Simulation summary

r²SCAN+rVV10 predicts that one N2 molecule in sp²-bonded amorphous BN (guest in the most stable position of one cell, its centre 3.13 Å from the nearest atom of the empty glass, nearest guest–host pair N–B at 2.97 Å) (remark: not checked against measurements; the glass is a bond-switching model; for the intact gas, which may also react with the glass) has an incorporation energy relative to the isolated gas species (negative if bound) of -0.30 eV and a zero-point energy correction to the solution energy of 0.03 eV.
DFT (PBEsol) predicts that AlN (wurtzite), B content 16.7% and Y content 16.7% of cation sites (stress-free, Al$_{32}$B$_{8}$Y$_{8}$N$_{48}$ SQS supercell, one configuration) (remark: not checked against measurements) has a unit-cell parameter a of 3.223 angstrom and a lattice constant c of 4.863 angstrom.
DD-PBE0 on HSE06 geometries gives a defect pair of a carbon substitutional and nitrogen in an interstitial position (C$_{\mathrm{Si}}$–N$_{\mathrm{i}}$) in c-silicon (charge 0, spin 1/2, about C1 symmetry, nucleus: Si with 1 N at 1.79 Å and 3 Si at 2.33 to 2.45 Å, 3.05 Å from the atom with the most spin) (remark: the isotropic part lacks core polarization) a ²⁹Si Fermi contact term of -55.1 MHz and an A$_{dip}$(²⁹Si) (A∥ = A$_{iso}$ + 2A_dip) of -1.65 MHz.
r²SCAN+rVV10 predicts that ZnO (wurtzite), Na content 4.17% and Sc content 4.17% of cation sites (σ = 0, Zn$_{44}$Na$_{2}$Sc$_{2}$O$_{48}$ SQS (one configuration), lowest path found for P reversal of 48 f.u., no constraint on the path) (remark: not checked against measurements) has a polarization switching barrier of 61.1 meV per formula unit.